{"formula": "MgRh2Ni", "sg": "I-4m2", "xc": "r2SCAN", "lattice constant a [Å]": 3.745, "lattice constant c [Å]": 7.637, "density [g/cm³]": 8.955, "mean distance to the nearest neighbour [Å]": 2.648, "shortest distance between two atoms [Å]": 2.648}
{"formula": "Si4C3Sn", "sg": "Cm", "xc": "r2SCAN", "volume [Å³ per atom]": 13.8}